{"formula": "hexagonal ordered Ge0.5Si0.5C", "sg": "#187", "case": "-1% uniaxial strain parallel to [1-100]", "xc": "PET-OMat-S+D3(BJ) (machine-learned potential)", "strain energy [meV/atom]": 1.275, "uniaxial stress (tension positive) [GPa]": -3.559}